DFT-HSE06 gives MgAl$_{2}$SiP$_{4}$ (Pmn2$_{1}$) a magnetic moment of 0.0 μB per atom.

DFT-r2SCAN gives Sr$_{18}$NiTi$_{8}$O$_{36}$ (Fmmm) a bulk modulus of 138 GPa.

DFT-r2SCAN gives CuAuSiTe$_{3}$ (Cc) a bulk modulus of 55 GPa.

DFT-HSE06 predicts that NaLiCa$_{4}$Sb$_{2}$O$_{2}$ (I4/mmm) (carriers: both) has a least vertical distance from the holes' band to the next, near its edge, in HSE06 of 0.26 eV and a mean mass of the heavier carrier in HSE06 of 0.20 mₑ.

PET-MAD, on structures that it relaxed and DFT didn't predicts that the SrCa$_{2}$LaIr (110) surface (P4/mmm) (remark: on (110), with the saddle 1.08 eV below the gas) has a barrier to splitting gaseous N2 by a learned potential, which relaxed the structures of 0.00 eV.

r2SCAN+rVV10 predicts that BiIn$_{2}$S$_{4}$ (Imma) has a volume of 26 Å³ per atom.

DFT-HSE06 predicts that Cu$_{2}$SiTe$_{3}$ (Cmc2$_{1}$) has a theoretical band gap of 1.1 eV.

DFT-r2SCAN predicts that Sc$_{3}$ZrC$_{3}$N (Pm$\bar{3}$m) has a volume of 13 Å³ per atom.

DFT-r2SCAN predicts that SrSn2Bi (P4/mmm) has a bulk modulus of 44 GPa.

r2SCAN+U predicts that Sr2La2TaNbV2O12 (Pc) has a magnetic moment of 0.0 μB per atom.

DFT-PBEsol gives the Ta$_{3}$AsSe$_{2}$ (10$\bar{1}$0) surface (P$\bar{6}$2m) a surface energy of 0.8 J/m².

DFT-r2SCAN gives Rb$_{2}$Sn$_{2}$O$_{3}$ (Pnma) a bulk modulus of 16 GPa.

HSE06+D3 gives BiCuS2 (Pnma) a magnetic moment of 0.0 μB per atom.

a learned potential, harmonic, on a structure that the potential relaxed and DFT didn't gives Cu$_{2}$MgTiO$_{4}$ (C2/m) a lowest optical phonon at Γ (negative if imaginary) by a learned potential of 92 cm⁻¹, a highest phonon at Γ without the LO shift by a learned potential of 747 cm⁻¹, a lowest phonon among the waves that double the cell (negative if imaginary) by a learned potential of -41 cm⁻¹, a most imaginary phonon (negative, or 0 if there is none) by a learned potential of -41 cm⁻¹ and a top of the phonon spectrum by a learned potential of 810 cm⁻¹.

r2SCAN with the coupling to phonons predicts that La$_{3}$Cu$_{9}$Zn$_{2}$ (Immm) has a Sommerfeld coefficient γ in r2SCAN of 23.14 mJ/(mol K²).

DFT-r2SCAN predicts that MgZn$_{4}$Be$_{3}$Te$_{8}$ (P$\bar{4}$) has a shear modulus of 27 GPa and a Young's modulus of 70 GPa.

Experiment gives Ca2GeO4 (cunyite, Pnma) a thermal conductivity of 0.03 W/(cm K) (298 K, Cr4+-doped laser crystal). Boltzmann equation in PET-MAD, on a structure that the potential relaxed and DFT didn't predicts that dicalcium germanate (Pna2$_{1}$) (temperature: 300) has a share of the lattice thermal conductivity that is tunnelling between modes at 300 K by the Boltzmann equation in a learned potential of 41.00 %, a share of the heat-carrying phonons' scattering that is by four-phonon collisions at 300 K by the Boltzmann equation in a learned potential of 5.0 %, a free path beyond which half of the heat is carried at 300 K by the Boltzmann equation in a learned potential of 11.4 nm, a lattice thermal conductivity along a at 300 K by the Boltzmann equation in a learned potential of 2.26 W/(m K), a lattice thermal conductivity along b at 300 K by the Boltzmann equation in a learned potential of 1.88 W/(m K) and a lattice thermal conductivity along c at 300 K by the Boltzmann equation in a learned potential of 1.92 W/(m K).

DFT-r2SCAN gives Sc$_{3}$MgNbP$_{5}$ (P6$_{3}$mc) a density of 3.71 g/cm³, an energy above competing phases of 99 meV/atom, a cohesive energy of 5.00 eV/atom and a states at Fermi level of 0.25 per eV per atom.

phonons alone in r2SCAN, at 300 K gives In4GeAs3 (I-42m) (spin-orbit: if heavy) a phonon-limited resistivity at 300 K in r2SCAN, with any correction for spin-orbit coupling of 49.96 μΩ cm and a mean free path of electrons at 300 K in r2SCAN, with any correction for spin-orbit coupling of 6.0 nm.

DFT-r2SCAN gives GaAl$_{3}$O$_{6}$ (P$\bar{1}$) a formation energy of -3.0 eV per atom.

DFT-r2SCAN gives the In$_{3}$GeO$_{6}$ (111) surface (Ia$\bar{3}$) (remark: perhaps lowered by a distortion) a surface energy of 0.4 J/m².

r2SCAN+D4 gives molybdenite (molybdenum(IV) sulfide) (P6$_{3}$/mmc) a theoretical band gap of 1.1 eV.

a learned potential, on a structure that the potential relaxed and DFT didn't gives Au2Zn3 (Fdd2) a volume by a learned potential, on a structure that it relaxed and DFT didn't of 15.17 Å³ per atom, a formation energy by a learned potential, on a structure that it relaxed and DFT didn't of -0.207 eV per atom and an energy above rivals by a learned potential, on a structure that it relaxed and DFT didn't of 38 meV per atom.

DFT-r2SCAN gives the Cd$_{4}$N$_{2}$Se (100) surface (I$\bar{4}$) a surface energy of 0.5 J/m².